formula; case; method; remark; shortest bond length between an Cl atom of the adsorbate and an O atom of the surface [Å]; largest Cl-Cl bond length change upon adsorption [Å]
Cl2 adsorbed on hydroxylated wurtzite ZnO(0001), with 5.6 bridging OH per nm²; coverage 0.92 per nm², intact; r2SCAN+rVV10; "partly dissociated, with a bond stretched by over 18%; the slab has an unscreened polarization field; at best metastable, as a reacted form is lower in r2SCAN+rVV10; a bond of the surface opens"; 1.94; 0.388